First-principles data

SiTe2, two-dimensional crystal | revPBE (remark: doubtful) | work function: 4.5 eV
Hf4SeS3Te4, two-dimensional crystal, ε_biax = +1% in plane | DFT-PBE (remark: doubtful) | work function: 4.6 eV
WAsBr, two-dimensional crystal, ε_biax = -0.5% in plane | DFT (LDA) | work function: 4.7 eV
MoReS4, two-dimensional crystal | DFT-PBE | work function: 4.5 eV
MoReS2Se2, two-dimensional crystal, ε_biax = +1.5% in plane | PBE+SOC (remark: doubtful) | work function: 4.1 eV
VCl3, two-dimensional crystal | DFT (LDA) | work function: 5.9 eV
ZrSnTe4, sheet, -2% biaxial strain in its plane | revPBE | work function: 5.0 eV
MgCuCl4, two-dimensional crystal | AM05 | work function: 6.7 eV
Fe2SSe, two-dimensional crystal, +3% uniaxial strain along the shortest lattice vector | DFT (r2SCAN) (remark: doubtful: the k-mesh, or the interpolation on it, may be too coarse) | work function: 4.7 eV
CuGeO2, sheet | DFT (LDA) (remark: doubtful) | work function: 5.2 eV
Sn4S4Te3Se, sheet | DFT-PBEsol (remark: doubtful) | work function: 5.5 eV
PbGeCTe, two-dimensional crystal, ε_biax = +2% in plane | rSCAN (remark: doubtful) | work function: 3.5 eV
ZrTiSe4, two-dimensional crystal, ε_biax = -1% in plane | HSEsol (remark: doubtful: the k-mesh, or the interpolation on it, may be too coarse) | work function: 5.4 eV
TiS2, two-dimensional crystal | DFT-PBEsol (remark: doubtful) | work function: 5.8 eV
MnFeCl4, two-dimensional crystal | DFT (r2SCAN) | work function: 5.3 eV
TiTe2, two-dimensional crystal | HSE03 (remark: doubtful: this k-mesh is coarse for a metal) | work function: 4.8 eV
HfSnS2Se2, two-dimensional crystal, +1% uniaxial strain along the shortest lattice vector | DFT-PBE (remark: doubtful) | work function: 6.0 eV
CuS, two-dimensional crystal, lattice fixed to that of FeS | hybrid DFT (HSE06) (remark: doubtful: this k-mesh is coarse for a metal) | work function: 6.7 eV
ReMoSe4, two-dimensional crystal | DFT (r2SCAN) | work function: 4.4 eV
C, two-dimensional crystal, ε_biax = +1.5% in plane | DFT-PBE (remark: doubtful) | work function: 4.6 eV
TaWS2Se2, two-dimensional crystal | DFT-PBE (remark: doubtful) | work function: 5.7 eV
SnZrS2Te2, two-dimensional crystal, ε_biax = +1.5% in plane | DFT-PBE (remark: doubtful) | work function: 5.1 eV
TiNbS4, two-dimensional crystal | DFT-PBE | work function: 6.1 eV
TiMoS4, two-dimensional crystal | DFT-PBEsol | work function: 6.2 eV
SbNbSe4, sheet | DFT-PBE | work function: 5.3 eV
ZnAl2Se4, sheet, on the lattice of ZnAl2S4 | DFT-PBEsol (remark: doubtful) | work function: 3.2 eV
FeTe, two-dimensional crystal | DFT-PBEsol | work function: 4.4 eV
Ge2MnS4, two-dimensional crystal | DFT-PBEsol (remark: doubtful) | work function: 5.7 eV
Sb4S3Te3, sheet | DFT-PBEsol (remark: doubtful) | work function: 5.0 eV
TeMoO6, sheet | DFT-PBE (remark: doubtful) | work function: 8.4 eV
Zr2SSe3, two-dimensional crystal, lattice fixed to that of Mo2SSe3 | DFT (LDA) (remark: doubtful) | work function: 5.4 eV
HfSeTe, sheet | DFT-PBE (remark: doubtful) | work function: 4.7 eV